Computed values

| Compound | System | Method | Remark | Result |
|---|---|---|---|---|
| isolated system of one neutral chromium atom and one neutral technetium atom | for the lowest-energy unrestricted determinant found | scalar-relativistic r²SCAN | spin-contaminated, so the true ground state's may differ | net number of unpaired spins (1.6 Å apart) 1; net number of unpaired spins (1.8 Å apart) 1 |
| isolated system of one neutral chlorine atom and one neutral germanium atom | for the lowest-energy unrestricted determinant found | scalar-relativistic Hartree-Fock | unlike r2SCAN's | net number of unpaired spins (0.45 Å apart) 3 |
| isolated system of one neutral gallium atom and one neutral rhenium atom | for the lowest-energy unrestricted determinant found | scalar-relativistic r²SCAN | - | net number of unpaired spins (0.8 Å apart) 0.00; net number of unpaired spins (0.9 Å apart) 0.00; net number of unpaired spins (1 Å apart) 0.00; net number of unpaired spins (1.1 Å apart) 0.00; net number of unpaired spins (1.2 Å apart) 2; net number of unpaired spins (1.3 Å apart) 2 |
| isolated system of one neutral germanium atom and one neutral indium atom | for the lowest-energy unrestricted determinant found | scalar-relativistic CCSD(T) | unlike r2SCAN's | net number of unpaired spins (2 Å apart) 1 |
| isolated system of one neutral strontium atom and one neutral hafnium atom | for the lowest-energy unrestricted determinant found | scalar-relativistic r²SCAN | - | net number of unpaired spins (1.4 Å apart) 4; net number of unpaired spins (1.5 Å apart) 4; net number of unpaired spins (1.6 Å apart) 4; net number of unpaired spins (1.8 Å apart) 4; net number of unpaired spins (2 Å apart) 4; net number of unpaired spins (2.2 Å apart) 4 |
| isolated system of one neutral lead atom and one neutral bismuth atom | for the lowest-energy unrestricted determinant found | scalar-relativistic r²SCAN | - | net number of unpaired spins (0.45 Å apart) 1; net number of unpaired spins (0.5 Å apart) 3; net number of unpaired spins (0.6 Å apart) 1; net number of unpaired spins (0.7 Å apart) 3; net number of unpaired spins (0.8 Å apart) 3; net number of unpaired spins (1 Å apart) 1 |
| an isolated pair of neutral Rb and Sb atoms | lowest electronic state found, spin-unrestricted | scalar-relativistic r²SCAN | - | net number of unpaired spins (2.2 Å apart) 0.00; net number of unpaired spins (2.4 Å apart) 2; net number of unpaired spins (2.6 Å apart) 2; net number of unpaired spins (2.8 Å apart) 2; net number of unpaired spins (3 Å apart) 2 |
| Cu + Cu system (two neutral atoms in free space) | for the lowest-energy unrestricted determinant found | scalar-relativistic MP2 | less sure, as one determinant describes the pair poorly; unlike r2SCAN's | net number of unpaired spins (1.2 Å apart) 2 |
| isolated system of one neutral chromium atom and one neutral iron atom | for the lowest-energy unrestricted determinant found | scalar-relativistic LDA | unlike r2SCAN's | net number of unpaired spins (0.2 Å apart) 0.00 |
| isolated system of one neutral niobium atom and one neutral tin atom | for the lowest-energy unrestricted determinant found | scalar-relativistic r²SCAN | - | net number of unpaired spins (1.4 Å apart) 3; net number of unpaired spins (1.5 Å apart) 3; net number of unpaired spins (1.6 Å apart) 3; net number of unpaired spins (1.8 Å apart) 3; net number of unpaired spins (2 Å apart) 3 |
| isolated system of one neutral iron atom and one neutral lutetium atom | for the lowest-energy unrestricted determinant found | scalar-relativistic Hartree-Fock | unlike r2SCAN's | net number of unpaired spins (1.5 Å apart) 3; net number of unpaired spins (1.6 Å apart) 3; net number of unpaired spins (1.8 Å apart) 3; net number of unpaired spins (2 Å apart) 3 |
| isolated system of one neutral zinc atom and one neutral bromine atom | for the lowest-energy unrestricted determinant found | scalar-relativistic r²SCAN | - | net number of unpaired spins (0.25 Å apart) 1; net number of unpaired spins (0.3 Å apart) 1; net number of unpaired spins (0.35 Å apart) 1; net number of unpaired spins (0.4 Å apart) 1; net number of unpaired spins (0.45 Å apart) 3; net number of unpaired spins (0.5 Å apart) 1 |
| isolated system of one neutral hydrogen atom and one neutral nitrogen atom | for the lowest-energy unrestricted determinant found | scalar-relativistic r²SCAN | - | net number of unpaired spins (0.25 Å apart) 2; net number of unpaired spins (0.3 Å apart) 2; net number of unpaired spins (0.35 Å apart) 2; net number of unpaired spins (0.4 Å apart) 2; net number of unpaired spins (0.45 Å apart) 2; net number of unpaired spins (0.5 Å apart) 2 |
| isolated system of one neutral sodium atom and one neutral tin atom | for the lowest-energy unrestricted determinant found | scalar-relativistic LDA | unlike r2SCAN's | net number of unpaired spins (1.1 Å apart) 1 |
| isolated system of one neutral calcium atom and one neutral technetium atom | for the lowest-energy unrestricted determinant found | scalar-relativistic r²SCAN | - | net number of unpaired spins (1.2 Å apart) 1; net number of unpaired spins (1.3 Å apart) 1; net number of unpaired spins (1.4 Å apart) 1; net number of unpaired spins (1.5 Å apart) 1; net number of unpaired spins (1.6 Å apart) 1; net number of unpaired spins (1.8 Å apart) 3 |
| an isolated pair of neutral Sc and Se atoms | lowest electronic state found, spin-unrestricted | scalar-relativistic LDA | unlike r2SCAN's | net number of unpaired spins (1.2 Å apart) 1; net number of unpaired spins (1.3 Å apart) 1; net number of unpaired spins (1.4 Å apart) 1 |